First-principles data

DFT-r2SCAN predicts that tetragonal BaRh₄Ge₂Sb (P4/mmm) has a net moment of 0.0 μB per atom.